Computed values

MgHg$_{5}$Zn$_{2}$ (space group Amm2, #38) by r2SCAN, from the optical spectrum => ω$_{p}$,intra 7.07 eV
KNaHg$_{2}$F$_{6}$ (space group R3, #146) by r2SCAN+rVV10 => formation energy -2.16 eV per atom
K$_{3}$InF$_{6}$ (space group R$\bar{3}$, #148) by DFT-r2SCAN => static k value 6.5
zircon-type ScPO$_{4}$ (space group I4$_{1}$/amd, #141) by DFT-HSE06 => calculated smallest valence-to-conduction band separation at the same k-point 6.99 eV, density 3.69 g/cm^3, ΔE vs. competing phases -121 meV atom⁻¹ [expt.: density 3.7 g/cm³ (tetragonal)]
LiBa$_{2}$AgO$_{4}$ (space group I4/mmm, #139) by r2SCAN+rVV10 => formation energy -1.97 eV per atom
Zr$_{3}$ReOs$_{2}$Sn$_{3}$ (space group P$\bar{6}$2m, #189) by DFT-r2SCAN => calculated bandgap energy 0.00 eV
LaTeCl (space group P4/nmm, #129) by DFT-r2SCAN => high-frequency dielectric constant 7.43, frequency of the lowest-lying optic mode at the zone centre 61 cm^-1, highest phonon frequency at Γ with the non-analytical term correction 241 cm^-1, frequency of the softest polar mode 94 cm^-1, static birefringence 0.54
Nb$_{4}$PdSn$_{2}$Si (space group I4/mcm, #140) by DFT-r2SCAN => calculated bandgap energy 0.00 eV
CaBeGe (space group P4/nmm, #129) by r2SCAN+rVV10 => density 3.65 g/cm^3, ΔE vs. competing phases 64 meV atom⁻¹, cohesion energy 3.85 eV per atom, DOS at the Fermi level 0.10 per eV per atom
LiCo2Ru2P12 (space group C2/m) by DFT-r2SCAN => formation energy -0.53 eV per atom
LaMg$_{2}$Sn$_{2}$ (space group I4/mmm, #139) by DFT-r2SCAN => formation energy -0.54 eV per atom
TiSi$_{11}$N$_{16}$ (space group P$\bar{4}$, #81) by DFT-r2SCAN => formation energy -1.19 eV per atom